Computed values

Crystal  System  Functional  Result
the second transition state in the aqueous cleavage of the Si-O bond of Si(OH)3-OZr(OH)3 (a cluster model of a silicate of Zr) by F⁻  3 further explicit waters, etchant at 1 mol/L, associative path; at this point: Si-O breaks  B3LYP-D4/C-PCM  Si-O distance (bond to the leaving group) 2.255 Å; magnitude of the imaginary frequency 182 cm-1
polar orthorhombic (Pca21) Hf0.5Zr0.5O2 with Ge on 6.25% of the cation sites  (001) film at -3% biaxial strain, one quasi-random Hf15Zr15Ge2O64 cell  r2SCAN+rVV10  volume per cation site 32.15 Å³; mean polar displacement of the anions from their fluorite sites 0.284 Å; mean in-plane stress (positive if tensile) -13.3 GPa